Formula & Symmetry & System & Method & Result \\
\hline
NiMn & R-3m, no. 166 & biaxially strained by -3% in the (0001) plane & MACE-MPA-0 (machine-learned potential) & elastic strain energy 14.55 meV atom⁻¹; half-trace of the in-plane stress tensor (compression negative) -8.076 GPa \\
Ta5NbN6 & Cm, no. 8 & +3% axial strain in the [100] direction & PET-MAD-S 1.6 (machine-learned potential) & elastic strain energy 12.14 meV atom⁻¹; uniaxial tensile stress (negative in compression) 11.31 GPa \\